Compound & Space group & System & Method & Remark & Result \\
\hline
V_N near the Si2N2O/Si(001) interface & - & 2.6 Å from interface 2 in a-Si2N2O, coordinated by 3 Si & HSE06 & one site in one model; the defect moves or rebonds away from this site; a lower state of another sort isn't counted; this method missed its lab check; includes rebonding & total mass-weighted displacement, +1/0 12.9 amu^½ Å \\
(01-12)-oriented InF3 surface & - & ligand transfer F* + BCl3 → Cl* + BFCl2, which hands Cl to a top In atom (originally bonded to 6 F), A = 1.17 nm² per surface cell & transition-state theory on rev-vdW-DF2//r²SCAN+rVV10 & r2SCAN+rVV10 missed its lab check on barriers; a lower path may exist; the saddle may be that of another motion & log10 of the pseudo-first-order rate constant in s⁻¹ per free site, from the gas at 1 Torr and 150 °C 3.8; log10 of the pseudo-first-order rate constant in s⁻¹ per free site, from the gas at 1 Torr and 250 °C 3.4; log10 of the pseudo-first-order rate constant in s⁻¹ per free site, from the gas at 1 Torr and 350 °C 3.2; log10 k_ads→TS (s⁻¹) at 150 °C, adsorbed state as reactant 11.6; log10 k_ads→TS (s⁻¹) at 250 °C, adsorbed state as reactant 11.9; log10 k_ads→TS (s⁻¹) at 350 °C, adsorbed state as reactant 12.1 \\
initially bare Cu(100), after adsorbing 7.9 Cl per nm² & - & 1.01 nm² cell & r²SCAN+rVV10 & - & average Bader charge on added Cl atoms coordinated to 4 Cu -0.54 e; average Cl-Cu distance for added Cl with 4 bonded Cu neighbors 2.424 angstrom \\
Ru & P63/mmc & V on Ru's site at the I2 stacking fault on (0001) & r2SCAN & - & Bader charge on V at the site closest to the fault plane 1.16 e; d_NN(V), site closest to fault plane 2.631 angstrom; QTAIM charge of V at a site remote from the fault 1.17 e; distance between V and its closest neighboring atom, far from the fault 2.625 angstrom; relaxation volume far from the fault -0.3 Å³ \\
Ge-doped anatase TiO2 (3 Ge replacing Ti per 8 f.u.) & - & space group P2, single quasi-random configuration, relaxed stress-free cell, referred to ideal anatase axes with a ≤ b & r²SCAN+rVV10 & this method missed its lab check & soft TO mode frequency for E ∥ a 198 cm⁻¹; soft-mode frequency along the b axis 198 cm⁻¹; soft-mode frequency ω_s in the c direction 328 cm⁻¹; a-axis soft-mode contribution normalized to the a-axis ionic dielectric constant 0.14; soft-mode fraction of the ionic dielectric constant along b 0.14; soft-mode share of the c-axis lattice permittivity 0.15 \\
second intermediate in the aqueous cleavage of the Si-O bond of Si(OSiH3)2(OH)-OSiH3 (a cluster model of SiO2) by water (helped by NH4⁺) & - & 3 further explicit waters, etchant at 1 mol/L, associative path; at this point: adduct & ωB97M-V/SMD//B3LYP-D4 & - & Wiberg index of the scissile Si–O bond to the leaving group 0.33; IAO charge on the central Si atom 1.87 e; leaving O atom charge (IAO) -0.84 e \\
surface decomposition of SiCl2I2* to SiCl2I* + I* on the Si termination of tetragonal-phase WSi2(112) & - & - & rev-vdW-DF2 & not checked against measurements; an adsorbate has partly split & ΔE_rxn (species adsorbed separately) -0.62 eV \\
polar o-Hf0.5Zr0.5O2 with 6.25% of the cations replaced by Ti & - & (001)-oriented film at -3% epitaxial strain, biaxial, one Hf15Zr15Ti2O64 special quasirandom structure, uniform switching through the t-phase & r²SCAN+rVV10 & - & volume per cation at the transition state 31.86 Å³; calculated E_g (at the transition state) 3.46 eV \\
gaseous Nb(OH)2 & - & name: dihydroxoniobium & ωB97M-V//ωB97X-D3(BJ) & - & energy of the optimised cation relative to the vertically ionised molecule -0.08 eV; E(anion, optimized) − E(anion, neutral geometry) -0.01 eV \\
short-circuited VN(110)/wurtzite AlN(0001)/VN(110) capacitor & - & thickness 8 cation planes, B1-VN strained in plane to the ferroelectric, atomically sharp interfaces, monodomain & LDA on r²SCAN+rVV10 geometries & not checked against measurements; the electrode is strained by up to 7.3%; an electrode reconstructed & out-of-plane internal field E_int in the film (positive if parallel to the polarization) -2.6 MV/cm \\
SrTiO3 perovskite & - & (001) film at +3% biaxial strain, space group Ima2, pseudocubic axes a ≤ b & LDA & the same calculation in r2SCAN+rVV10 missed its lab check; the cell is polar, so this may be a frozen ferroelectric's response; r2SCAN+rVV10 missed a lab check of how strain shifts anatase's soft mode; omits the quantum motion that keeps real SrTiO3 non-polar & soft TO mode frequency for E ∥ a 65 cm⁻¹; soft-mode frequency along the b axis 65 cm⁻¹; soft-mode frequency ω_s in the c direction 78 cm⁻¹; a-axis soft-mode contribution normalized to the a-axis ionic dielectric constant 0.25; soft-mode fraction of the ionic dielectric constant along b 0.25; soft-mode share of the c-axis lattice permittivity 0.13 \\
Cl(ads) layer on the Mo/Si-terminated (110) facet of tetragonal MoSi2 & - & lateral cell area: 1.25 nm² & rev-vdW-DF2 & - & work function at an adsorbate density of 10.4 nm⁻² 5.65 eV; mean net charge per adsorbate from Bader analysis, coverage 10.4 per nm² -0.57 e; work function at an adsorbate density of 11.2 nm⁻² 5.75 eV; mean net charge per adsorbate from Bader analysis, coverage 11.2 per nm² -0.57 e \\